Computed values

Calculations on SnNiNa2O4 (space group #13) (start: r²SCAN) with DFT (r2SCAN) yield a band gap of the r2SCAN run from which G0W0 starts of 2.25 eV.

With DFT (r2SCAN), we obtain for spinel nickel germanate (start: r²SCAN) a band gap of the r2SCAN run from which G0W0 starts of 2.39 eV.